Within one-shot HSE06 on r2SCAN+rVV10 orbitals and geometries, a slab model of the tetragonal HfO2 (001) surface (P42/nmc, free-standing, 6 cation layers) (3.6 × 3.6 × 5.2 Å cell setting, +3% equibiaxial strain, adsorbate-free, no symmetry breaking allowed) (remark: not checked against measurements; keeps its phase only while its symmetry is held; the k-mesh can miss a band edge) is found to have an Eea relative to the bulk conduction-band edge (mean of both sides) of 2.80 eV.
a free-standing (111) slab of polar orthorhombic (Pca21) ZrO2 with 10 cation layers (polar c axis, bare surfaces) was studied in r2SCAN+rVV10 (remark: not checked against measurements; the k-mesh can miss a band edge), where its electron affinity of the P+ face measured from the bulk EC equals 1.37 eV and its electron affinity (EA) based on the bulk conduction band edge, on the face with negative polarisation charge equals 4.67 eV.
a free-standing (111) slab of polar orthorhombic (Pca21) Hf0.5Zr0.5O2 with 5 cation layers (polar direction c, Hf/Zr/Hf/Zr plane sequence, each surface loses 4 O and gains as many NH per 45 Å² cell) was studied in one-shot HSE06 on r2SCAN+rVV10 orbitals and geometries (remark: not checked against measurements; sensitive to the arrangement of H; the k-mesh can miss a band edge), where its electron affinity of the P+ face measured from the bulk EC equals -0.26 eV and its electron affinity (EA) based on the bulk conduction band edge, on the face with negative polarisation charge equals 1.46 eV.